First-principles data

Task: estimate the DFT (r2SCAN) result for As<sub>2</sub>Ni<sub>7</sub>Te in I4/mmm.
Answer: nearest neighbours (Ni–As) 2.32 Å, nearest neighbours (Ni–Ni) 2.61 Å and nearest neighbours (Ni–Te) 2.61 Å

Task: estimate the DFT (r2SCAN) result for AsCaSc in I4/mmm.
Answer: nearest neighbours (Sc–As) 2.91 Å and nearest neighbours (Ca–As) 3.05 Å

Q: What does DFT (r2SCAN) give for In<sub>2</sub>NiSr<sub>6</sub> in P2<sub>1</sub>/c?
A: The nearest neighbours (Sr–Ni) is 2.84 Å and the nearest neighbours (Sr–In) is 3.50 Å.

Task: estimate the DFT (r2SCAN) result for AlCr<sub>5</sub>Mn<sub>6</sub> in Cmmm.
Answer: nearest neighbours (Cr–Mn) 2.60 Å and nearest neighbours (Mn–Al) 2.68 Å

Q: What does DFT (r2SCAN) give for Sc3NiPt2In3 in P-62m?
A: The nearest neighbours (Ni–In) is 2.59 Å, the nearest neighbours (Pt–In) is 2.84 Å and the nearest neighbours (Sc–Pt) is 2.86 Å.

Task: estimate the DFT (r2SCAN) result for Sr3Pt8Bi in R3m.
Answer: nearest neighbours (Pt–Pt) 2.73 Å, nearest neighbours (Pt–Bi) 2.93 Å and nearest neighbours (Sr–Pt) 3.14 Å

Task: estimate the DFT (r2SCAN) result for Al<sub>3</sub>Sc<sub>2</sub>Ti in P6<sub>3</sub>/mmc.
Answer: nearest neighbours (Al–Al) 2.67 Å, nearest neighbours (Ti–Al) 2.71 Å and nearest neighbours (Sc–Al) 3.03 Å

Q: What does DFT (r2SCAN) give for PuSbO5 in C2/c?
A: The nearest neighbours (Pu–O) is 1.92 Å and the nearest neighbours (Sb–O) is 1.93 Å.